Calculated properties

InGaZnO4 in a low-density amorphous state at 4.75 g/cm³, O atom (of a hydroxyl; neighbours Zn at 2.05 Å (which has 4 O), In at 2.10 Å (5 O), Zn at 2.10 Å (4 O); H at 1.042 Å; 1.04 Å from the defect) at interstitial H (charge +1; as a hydroxyl; nearest metals Zn at 2.5 Å, In at 2.6 Å, Ga at 2.6 Å, Zn at 2.6 Å and Zn at 2.8 Å), broadened by 1 eV, energy scale aligned to the experimental peak of ZnO by r²SCAN with a full core hole (remark: such values missed their lab check; a learned potential made the glass; includes a lasting rearrangement of the glass) => onset of the O K-edge absorption (where the cross-section reaches 0.25 Mb) 532.82 eV, centroid of the O K-edge absorption (over 528 to 548 eV) 539.60 eV, peak energy of the O K-edge absorption (1st of 3 peaks) 535.5 eV, peak energy of the O K-edge absorption (2nd of 3 peaks) 537.4 eV, peak energy of the O K-edge absorption (3rd of 3 peaks) 539.9 eV